{"formula": "HfSn3S3Se5", "sg": "No. 156", "xc": "r2SCAN+rVV10", "conduction-band effective mass [m_0]": 0.51}
{"formula": "AgRhS2", "sg": "No. 166", "xc": "DFT-r2SCAN", "conduction-band effective mass [m_0]": 0.30}
{"formula": "CsRbCaClI3", "sg": "No. 44", "xc": "r2SCAN-L", "conduction-band effective mass [m_0]": 0.38}
{"formula": "Cd8SeTe7", "sg": "No. 115", "xc": "DFT-PBEsol", "conduction-band effective mass [m_0]": 0.05}
{"formula": "ScYN2", "sg": "No. 129", "xc": "LMBJ", "remark": "doubtful", "conduction-band effective mass [m_0]": 0.32}
{"formula": "Si3H12GaN", "sg": "No. 160", "xc": "r2SCAN+D3(BJ)", "conduction-band effective mass [m_0]": 1.15}
{"formula": "Ge2SeS2", "sg": "No. 9", "xc": "DFT-PBEsol", "conduction-band effective mass [m_0]": 1.15}
{"formula": "Cd3In3P3SeS2", "sg": "No. 8", "xc": "rev-vdW-DF2", "conduction-band effective mass [m_0]": 0.04}
{"formula": "CsRbK2ZnSb2", "sg": "No. 160", "xc": "DFT-PBEsol", "conduction-band effective mass [m_0]": 0.24}
{"formula": "Al3Ga2NPAs3", "sg": "No. 8", "xc": "r2SCAN+D3(BJ)-ATM", "conduction-band effective mass [m_0]": 0.15}
{"formula": "Rb2AuCuS2", "sg": "No. 12", "xc": "DFT-r2SCAN", "conduction-band effective mass [m_0]": 0.38}
{"formula": "Mg2ZrO4", "sg": "No. 55", "xc": "DFT-r2SCAN", "conduction-band effective mass [m_0]": 1.31}
{"formula": "Fr2NbSeICl4", "sg": "No. 107", "xc": "DFT-PBEsol", "conduction-band effective mass [m_0]": 2.08}
{"formula": "CsKRb2Mg4P4", "sg": "I4mm", "xc": "DFT-r2SCAN", "conduction-band effective mass [m_0]": 0.22}
{"formula": "Cs4LiI5", "sg": "No. 166", "xc": "DFT-r2SCAN", "conduction-band effective mass [m_0]": 0.36}
{"formula": "CdZn4Se2Te3", "sg": "No. 160", "xc": "HISS+SOC", "conduction-band effective mass [m_0]": 0.14}